Simulation summary

PBEsol+D3 predicts that CaInP [P3m1, #156] (remark: doubtful: it includes the strain energy of another functional's geometry) has a formation energy of -0.7 eV/atom.
r2SCAN gives Au₃Ag₂Sn [R32, #155] a formation energy of 0.0 eV/atom.
HSE06 gives Cs₅AuS₂Se [P4/mmm, #123] (remark: doubtful: it includes the strain energy of another functional's geometry) a formation energy of -1.0 eV/atom.
rVV10 predicts that SrAu₂AgGe [Imm2, #44] has a formation energy of -0.4 eV/atom.
PBEsol predicts that BeMg₃Se₂Te₂ [Pmm2, #25] has a formation energy of -0.8 eV/atom.
r2SCAN+rVV10 predicts that InSbO₃ [R3m, #160] has a formation energy of -1.6 eV/atom.
r2SCAN+rVV10 gives Sr2CaNi3Si6 [C2/m] a formation energy of -0.6 eV/atom.
SCAN+rVV10 predicts that InAsS [P2₁/m, #11] has a formation energy of -0.5 eV/atom.
HSE06 gives CsGeSb [P3m1, #156] a formation energy of -0.3 eV/atom.
MACE-MPA-0 (machine-learned potential) predicts that V₂W [I4/mmm, #139] has a formation energy of -0.1 eV/atom.
PET-OMAD-S (machine-learned potential) gives CdSnPSb [I2₁2₁2₁, #24] a formation energy of 0.0 eV/atom.
MS0 predicts that LaYO₄ [P1, #1] has a formation energy of -3.1 eV/atom.
r2SCAN gives HfZrCu [P4/mmm, #123] a formation energy of -0.1 eV/atom.
HSE06 predicts that LaGe₂Al₂ [I4/mmm, #139] (remark: doubtful: it includes the strain energy of another functional's geometry) has a formation energy of -0.4 eV/atom.
PBEsol gives SnPbTe2 [R-3m] a formation energy of -0.3 eV/atom.
MACE-MPA-0 (machine-learned potential) gives In₂AlGaO₄ [C2, #5] a formation energy of -1.8 eV/atom.